First-principles data

In2Ga3AlSb5As (Cm, No. 8) was studied in r²SCAN+rVV10 (remark: doubtful: it includes the strain energy of another functional's geometry), where its enthalpy of mixing ΔH_mix from the Cm end members In2Ga3AlAs6 and In2Ga3AlSb6 equals 20.11 meV/atom.